Simulation summary

| compound | symmetry | method | atomic volume [Å³/atom] |
|---|---|---|---|
| Co2CuAl3 | P-3m1, #164 | r2SCAN | 12.0 |
| IrSF | R-3, #148 | r²SCAN+rVV10 | 15.0 |
| InMoO3 | P-1, #2 | r²SCAN+U | 12.9 |
| NbPTe3Se | P1, #1 | r²SCAN+rVV10 | 26.3 |
| Cu2MgSiTeSe3 | Cm, #8 | r2SCAN | 23.3 |
| Al2VO4 | P4_122, #91 | r2SCAN | 9.5 |
| FeTiSnO6 | P-31c, #163 | r²SCAN+U+rVV10 | 10.9 |
| CuTi2Te4 | Fd-3m, #227 | r2SCAN | 26.2 |
| MnCr2O6 | P42/mnm | r²SCAN+U | 9.4 |
| AuIr2O2F8 | P-1 | r2SCAN | 14.9 |
| Mg3MnV2O6 | P2/m, #10 | r²SCAN+U | 9.8 |
| TaCo3Ru4 | P-6m2 | r2SCAN | 13.1 |
| Cu10W8O29 | Fmm2 | HSE06 | 13.5 |
| Ti3MnC4 | Pm-3m, #221 | r2SCAN | 9.9 |
| ScCoPdIn | F-43m, #216 | r2SCAN | 16.5 |
| Nb4VSe8 | P6_3/mmc, #194 | r²SCAN+rVV10 | 20.4 |